Computed values

Calculations on Mo2NbSe8W (Pmm2, No. 25) ((010) plane strained biaxially by +0.75%) with optB88-vdW yield a mean density of states in a window of roughly ±0.4 eV centred on EF of 0.332 states/eV per atom.